First-principles data

Calculations on an O vacancy with added H near the interface of amorphous La2O3 on amorphous SiO2 (3.1 Å into the amorphous La2O3 from interface 1) with HSE (remark: one site in one model; the passivant doesn't stay bonded at the defect; includes a wider rearrangement of the stack; this method missed its lab check) yield a Fermi level above the amorphous La$_2$O$_3$ VBM at which charge states +3 and +1 have equal formation energy of 3.06 eV.
Calculations on an O vacancy near the interface of amorphous La2O3 on amorphous HfO2 (1.2 Å into the amorphous HfO2 from interface 2, at a site bonded to 3 Hf + 1 La) with HISS (remark: one site in one model; a metastable level in HSE06; the glass itself may hold the carrier; a lower structure may be missing; the same calculation in HSE06 missed its lab check) yield a Fermi level above the amorphous La$_2$O$_3$ VBM at which charge states +2 and +1 have equal formation energy of 4.66 eV.